tetragonal Ni₂AuAl₂ [P4/mbm, no. 127] by DFT-r2SCAN -> reflectance (450 nm) 55 %, reflectance (550 nm) 55 %, reflectance (633 nm) 55 %, reflectance (650 nm) 53 %
trigonal K₃ScOs₂O₉ [P3̄m1, no. 164] by DFT-r2SCAN -> electrons per atom (filled shells, K 3p) 5.9, band centre from the Fermi level (filled shells, K 3p) -12.65 eV, electrons per atom (filled shells, Sc 3d) 1.3, band centre from the Fermi level (filled shells, Sc 3d) -4.03 eV, electrons per atom (filled shells, Os 5d) 5.1, band centre from the Fermi level (filled shells, Os 5d) -5.57 eV
paraelastic NdP₅O₁₄ by DFT-r2SCAN -> mean Bader basin volume (Nd) 16.1 Å³, mean Bader basin volume (P) 2.9 Å³, mean Bader basin volume (O) 16.2 Å³
orthorhombic Rb₂AmCl₅ [Pnma, no. 62] by r2SCAN+rVV10 -> other spins edge below the valence band top 1.29 eV, other spins edge above the conduction band bottom 2.58 eV
rhombohedral MnOF [R3̄m, no. 166] by r2SCAN+U -> calculated least direct gap 0.95 eV
beta-NaTiP₂O₇ by r2SCAN+U -> site moments (Ti) 0.70 μB
monoclinic SrLu₂F₈ [C2/m, no. 12] by DFT-r2SCAN -> hole mass (at 6° from [10−1]) 3.5 m_e, hole mass (along b) 9.2 m_e, hole mass (at 22° from the normal to the ab plane) 18 m_e
triclinic C₉H₁₉NO₇ [P1, no. 1] by r2SCAN+rVV10 -> formation energy -0.52 eV/atom
rhombohedral Sc₄Ni₂Ir [R3̄m, no. 166] by DFT-r2SCAN -> resistivity times mean free path along worst axis 21.1 ×10⁻¹⁶ Ω m²
cubic Cs₄Mn₃SnCl₁₂ [Im3̄m, no. 229] by DFT-HSE06 -> calculated band gap 3.78 eV
monoclinic NaTl₃In₂Cl₆ [C2/m, no. 12] by DFT-HSE06 -> calculated least direct gap 2.35 eV, calculated band gap with spin-orbit coupling 2.21 eV, calculated least direct gap with spin-orbit coupling 2.21 eV
cubic Na₆O(PO₄)I [F4̄3m, no. 216] by DFT-r2SCAN -> energy above hull 9 meV/atom, cohesive energy 3.95 eV/atom, density 2.94 g/cm³, formation energy with spin-orbit coupling -1.997 eV/atom
monoclinic Sr₇Os₄O₁₉ [C2/m, no. 12] by DFT-r2SCAN -> bulk modulus 114 GPa
tetragonal Sr₃FeMoO₇ [I4mm, no. 107] by r2SCAN+U -> mean electron effective mass 7.70 m_e
orthorhombic SrPbHf₂O₆ [Imm2, no. 44] by DFT-r2SCAN -> distance to the next valence band 0.50 eV
orthorhombic ScGa₄ [Imma, no. 74] by DFT-r2SCAN -> formation energy -0.34 eV/atom
Ca2CrF8 [P-1] by r2SCAN+U -> electron density of states mass 14 m_e, effective density of conduction states at 300 K 1.3e+21 per cm³, distance to the next conduction band of its spin 2.31 eV, distance to the conduction bottom of the other spin 1.49 eV, hole mass 29 m_e, hole density of states mass 16 m_e
cubic Cs₂UI₆ [Fm3̄m, no. 225] by DFT-HSE06 -> sizes of the largest moments within atomic spheres (U) 2.02 μB
tetragonal Y₂RhPt₃Al₄ [P4̄m2, no. 115] by DFT-r2SCAN -> resistivity times mean free path along worst axis 22.4 ×10⁻¹⁶ Ω m²
monoclinic IrPSe [P2₁/c, no. 14] by DFT-r2SCAN -> hole mass (at 10° from [10−1]) 0.24 m_e, hole mass (at 10° from [101]) 0.45 m_e, hole mass (along b) 0.94 m_e
monoclinic C₁₁H₂₁NO₇ [P2₁, no. 4] by r2SCAN+rVV10 -> field gradient Vzz (N) -7.21 ×10²¹ V/m², field gradient's asymmetry (N) 0.40, quadrupole coupling size (N) 3.56 MHz, highest NQR line (N) 3.03 MHz
Cd3MnI8 [R-3m] by r2SCAN+U+rVV10 -> formation energy -0.74 eV/atom
NaLiHSiB3O8 [P21/c] by DFT-r2SCAN -> electrons per atom (filled shells, H 1s) 0.4, band centre from the valence band top (filled shells, H 1s) -6.88 eV, electrons per atom (filled shells, Si 3p) 0.9, band centre from the valence band top (filled shells, Si 3p) -4.59 eV, electrons per atom (filled shells, B 2p) 1.1, band centre from the valence band top (filled shells, B 2p) -5.15 eV
tetragonal LaFeCoB₂ [I4̄m2, no. 119] by DFT-r2SCAN -> unscreened plasma energy of free electrons 2.66 eV, lowest plasmon 13.65 eV, sunlight absorbed by an opaque piece 52 %, daylight through a 10 nm film 34 %, width of hyperbolic range 0.00 eV, mean interband ε2 from 800 to 2500 nm 24
cubic La₆Al₂CO [Fm3̄m, no. 225] by DFT-r2SCAN (remark: metallic, and in good metals electrons carry most of the heat) -> bulk over shear modulus 1.55, longitudinal sound speed 4.63 km/s, transverse sound speed 2.73 km/s, mean sound speed 3.02 km/s, Debye temperature 300 K, minimum lattice thermal conductivity 0.62 W/(m K)
monoclinic Rb₄K₂Fe₂O₅ [C2/m, no. 12] by r2SCAN+U -> elastic constant (C44) 11.4 GPa, elastic constant (C55) 22.9 GPa, elastic constant (C66) 13.7 GPa, elastic constant (C15) 10.6 GPa, elastic constant (C25) -1.7 GPa, elastic constant (C35) 7.3 GPa
Sr2RhPd3Sb4 [P-4m2] by DFT-r2SCAN -> formation energy -0.80 eV/atom
monoclinic BaAgCdCl₆ [C2, no. 5] by r2SCAN+rVV10 -> electrons per atom (filled shells, Cl 3p) 5.7, band centre from the valence band top (filled shells, Cl 3p) -1.93 eV
triclinic C₈H₁₀N₄O₅ [P1̄, no. 2] by r2SCAN+rVV10 -> electrons per atom (filled shells, N 2p) 3.2, band centre from the valence band top (filled shells, N 2p) -5.76 eV
trigonal Ca₂Au₆Sb [P3̄m1, no. 164] by DFT-r2SCAN -> nearest neighbours (Au–Sb) 2.77 Å, nearest neighbours (Ca–Au) 3.17 Å
monoclinic CeAc₂PaN₄ [P2/m, no. 10] by DFT-HSE06 -> calculated band gap 0.00 eV
cubic SmFe₄P₁₂ [Im3̄, no. 204] by DFT-r2SCAN (remark: metallic, and in good metals electrons carry most of the heat) -> bulk over shear modulus 1.29, longitudinal sound speed 8.00 km/s, transverse sound speed 4.94 km/s, mean sound speed 5.45 km/s, Debye temperature 677 K, minimum lattice thermal conductivity 1.7 W/(m K)